Calculated properties

1. Ru(0001), with a full layer of H in fcc hollows, surface Ru atom (bonded to 2 H and 9 Ru, and to O of the adsorbate; level with the adsorbate-free surface's top heavy atom; one of 3 alike) beside reacted RuO4 (turned into HO4Ru (with H from the slab, on Ru)), coverage 0.99 per nm²: RPBE ΔSCF on r2SCAN+rVV10 geometries (remark: its lab check passed, but had no case like this; other products may be lower) Ru 3d5/2 BE (vs. EF, one-point calibration to experiment) 279.93 eV, Ru 3d5/2 core-level shift with respect to the substrate line -0.07 eV